## tetragonal Bi2O2S (I4/mmm), fixed Bi2O2Se cell
DFT-PBEsol results
lowest q = 0 optical phonon frequency ν_opt (minus sign if imaginary): -53.52 cm^-1

## monoclinic BiFeO8Ta2 (Cm)
PET-OMat-S (machine-learned potential) results
lowest q = 0 optical phonon frequency ν_opt (minus sign if imaginary): 53.28 cm^-1

## trigonal Al2AsSb (P3m1)
DFT-PBEsol results
lowest q = 0 optical phonon frequency ν_opt (minus sign if imaginary): 52.38 cm^-1

## MgSn3O4 (P4mm)
rVV10 results
lowest q = 0 optical phonon frequency ν_opt (minus sign if imaginary): 32.74 cm^-1

## PbSnSTe (C2/m)
PET-MAD-S 1.6 (machine-learned potential) results
lowest q = 0 optical phonon frequency ν_opt (minus sign if imaginary): -31.68 cm^-1

## tetragonal FeMnNiPt (P4/mmm)
MACE-MPA-0 (machine-learned potential) results
lowest q = 0 optical phonon frequency ν_opt (minus sign if imaginary): 103.1 cm^-1

## trigonal Ge5Si (P-3m1)
GFN1-xTB (tight binding) results
lowest q = 0 optical phonon frequency ν_opt (minus sign if imaginary): 34.12 cm^-1

## L12 AuFe3
DFT-r2SCAN results
lowest q = 0 optical phonon frequency ν_opt (minus sign if imaginary): 110.5 cm^-1

## hexagonal GePdPt (P-62m)
SevenNet-l3i5 (machine-learned potential) results
lowest q = 0 optical phonon frequency ν_opt (minus sign if imaginary): 50.42 cm^-1

## BiGeSbTe4, two-dimensional (2D) nanosheet
DFT (LDA) results
lowest q = 0 optical phonon frequency ν_opt (minus sign if imaginary): 34.75 cm^-1

## AuAgTe4 (P2/c), +1.5% uniaxial strain along [010]
DFT-PBEsol results
lowest q = 0 optical phonon frequency ν_opt (minus sign if imaginary): 46.95 cm^-1

## trigonal C2RuW (P3m1)
DFT-PBE results
lowest q = 0 optical phonon frequency ν_opt (minus sign if imaginary): 66.66 cm^-1

## TaW3 (Cmmm)
PET-OMAD-S (machine-learned potential) results
lowest q = 0 optical phonon frequency ν_opt (minus sign if imaginary): 87.47 cm^-1

## orthorhombic NbSi4TiZr2 (Pmmm)
PET-OMAD-S (machine-learned potential) results
lowest q = 0 optical phonon frequency ν_opt (minus sign if imaginary): -60.23 cm^-1

## NbV3Si3Ge (Pm)
PET-OMat-S (machine-learned potential) results
lowest q = 0 optical phonon frequency ν_opt (minus sign if imaginary): 97.96 cm^-1

## 1T-S2Sn
PBE+D3(BJ) results
lowest q = 0 optical phonon frequency ν_opt (minus sign if imaginary): 199.6 cm^-1

## Ga2PAs (R3m), on the lattice of In2PAs
DFT (LDA) results
lowest q = 0 optical phonon frequency ν_opt (minus sign if imaginary): 76.97 cm^-1

## cubic CuIn2 (Fm-3m)
AM05 results
lowest q = 0 optical phonon frequency ν_opt (minus sign if imaginary): 127.1 cm^-1

## trigonal STeZn2 (P3m1)
DFT (LDA) results
lowest q = 0 optical phonon frequency ν_opt (minus sign if imaginary): 47.54 cm^-1

## alpha-BeO4S, under uniaxial strain of -3% in the [110] direction, other dimensions fixed
DFT-PBEsol results
lowest q = 0 optical phonon frequency ν_opt (minus sign if imaginary): 173.7 cm^-1
mean clamped-ion dielectric constant: 2.456
n_∞ (orientational average): 1.567

## trigonal Ga7InSe8 (P3m1)
MACE-MPA-0+D3(BJ) (machine-learned potential) results
lowest q = 0 optical phonon frequency ν_opt (minus sign if imaginary): 14.42 cm^-1

## orthorhombic Al3Mg (Cmmm), +3% biaxial (001) strain at constant perpendicular cell length
DFT-PBEsol results
lowest q = 0 optical phonon frequency ν_opt (minus sign if imaginary): 84.22 cm^-1

## cubic Cl6Cs2Ge (Fm-3m), -2.25% (001) biaxial strain
DFT-PBE results
lowest q = 0 optical phonon frequency ν_opt (minus sign if imaginary): 47.48 cm^-1

## monoclinic Mg5O6Zn (P2/m), strained +0.75% in shear between [001] and [100]
DFT-PBE results
lowest q = 0 optical phonon frequency ν_opt (minus sign if imaginary): 139.3 cm^-1
mean clamped-ion dielectric constant: 3.454
n_∞ (orientational average): 1.859

## cubic Lu3Te4Zr (Pm-3m)
PET-OMAD-S (machine-learned potential) results
lowest q = 0 optical phonon frequency ν_opt (minus sign if imaginary): -95.13 cm^-1

## orthorhombic GeS2Sn (Pmn21), pressurized to 4 GPa
rVV10 results
lowest q = 0 optical phonon frequency ν_opt (minus sign if imaginary): 47.98 cm^-1

## BiTeCl, sheet, +1.6% uniaxial strain along a shortest lattice vector, other dimensions held
PBE+D3 results
lowest q = 0 optical phonon frequency ν_opt (minus sign if imaginary): 93.28 cm^-1

## monoclinic AgAlO12Sb4 (P2/m)
SevenNet-l3i5 (machine-learned potential) results
lowest q = 0 optical phonon frequency ν_opt (minus sign if imaginary): 13.38 cm^-1

## WMoN2 (P-3m1)
DFT-PBE results
lowest q = 0 optical phonon frequency ν_opt (minus sign if imaginary): 133.7 cm^-1

## orthorhombic GaInSb2 (Pmc21)
DFT-PBE results
lowest q = 0 optical phonon frequency ν_opt (minus sign if imaginary): 32.44 cm^-1

## tetragonal BaTiO3 (P4mm)
DFT-PBEsol results
lowest q = 0 optical phonon frequency ν_opt (minus sign if imaginary): -118.4 cm^-1

## Cs2WI6 (Fm-3m)
DFT-PBEsol results
lowest q = 0 optical phonon frequency ν_opt (minus sign if imaginary): 28.43 cm^-1